Simulation summary

The band of the Si-O stretch of OH bonded to Si (mixed with the motion of the slab's own bonds; bend of OH bonded to Si; the higher in wavenumber of 2 such; one mode per cell) at the reacting site before the step B-O-H* + Hf(NMe2)4 → B-O-Hf(NMe2)3* + HNMe2 (earlier: BCl3 binds at O-H and loses Cl as HCl, then H2O replaces the grafted group's Cl with OH, releasing HCl (twice)) on (101) surface of α-cristobalite SiO2 with 4.9 Q³ silanols/nm² (in-plane cell area of 1.6 nm²) was studied in GGA-PBEsol, where its mean length of the stretching bonds equals 1.616 Å.
Within GGA-PBEsol, the band of the antisymmetric N-H stretch of weakly hydrogen-bonded NH2 bonded to Si (the lower in wavenumber of 2 such; 2 modes per cell) at the reacting site after the step N-H* + HfI4 → N-HfI3* + HI on β-Si3N4(0001) with 6.0 NH2 and 6.0 NH per nm² (1.5 nm² cell) (remark: the product may have lower forms) is found to have a mean length of the stretching bonds of 1.023 Å.
The band of the Ga-C stretch of CH3 bonded to Ga (one mode per cell) at the reacting site after the step O-GaMe2* + H2O → O-GaMe(OH)* + CH4 (earlier: GaMe3 binds at O-H and loses Me as CH4) on a-InGaZnO4 surface at a coverage of 6.9 OH/nm² (in-plane cell area of 1.2 nm²) was studied in rev-vdW-DF2 (remark: one small patch, and a learned potential made the glass; the product may have lower forms), where its mean length of the stretching bonds equals 1.946 Å.
Within rev-vdW-DF2, the band of the Si-H stretch of SiH bonded to three Si (one mode per cell) beside the reacting site before the step SiH2Cl2(g) → SiH2Cl* + Cl* (at two neighbouring top atoms (bare Si and bare Si)) on otherwise hydrogen-terminated Si(111) surface (in-plane cell area of 1.2 nm²) is found to have a mean length of the stretching bonds of 1.508 Å.